DFT results

tetragonal NiMoTi₂ (P4/mmm) by WC => electronic DOS in a window of about ±0.2 eV centered on the Fermi energy 0.935 states/eV per atom, average Fermi velocity 2.918 10⁵ m/s
CB4Cl6O (R3m), +1.5% shear strain between [11-20] and [0001] by HSE06+D3 => mean nearest-neighbor separation 1.613 Å, shortest bond length from C to its first coordination sphere 1.132 Å, longest center-to-vertex distance in the C coordination polyhedron 1.132 Å
tetragonal Mg₂GeO₄ (I4/mmm) by GGA-PBEsol => hole effective mass (harmonic mean over directions) 1.245 m_e, median photon energy of the optical transitions 10.15 eV
HfSn2SSe5 (P3m1), +0.75% uniaxial strain along [1-100] by rev-vdW-DF2 => hole effective mass (harmonic mean over directions) 0.538 m_e, strain energy per atom 0.420 meV per atom, axial stress under uniaxial loading (tensile positive) 0.739 GPa